Computed values

| formula | symmetry | system | method | remark | result |
|---|---|---|---|---|---|
| Ge$_{10}$SiC | #8 | neutral Ge vacancy (site 4 of 10), 36-atom simulation cell | r2SCAN meta-GGA | doubtful: the result may have an error that comes from the set-up or the analysis | mean outward displacement of first-shell atoms from the defect site 0.541 Å |
| Al$_8$Cu$_3$Ni$_3$Ir$_2$ | #99 | Li on the Cu site (next to 8 Al, 1 Cu and 5 Ir), on 1 of 6 sublattice sites | r²SCAN+SOC | doubtful: it includes the strain energy of another functional's geometry | substitution energy -0.41 eV |
| In$_2$Pt$_3$ | #194 | Rh on the Pt site, on 1 of 24 sublattice sites | v2-sregTM | - | N(E) within ~0.4 eV of E$_F$ 0.289 states/eV per atom |
| ZrTiPd6 | P63/mmc | - | r2SCAN meta-GGA | - | crystallographic density D$_x$ 10.49 g/cc; mean nearest-neighbour distance 2.790 Å; lattice parameter a 5.581 Å; c 9.124 Å; mean bond length at the Ti site for 12-fold coordination 2.791 Å; mean bond length at the Zr site for 12-fold coordination 2.792 Å |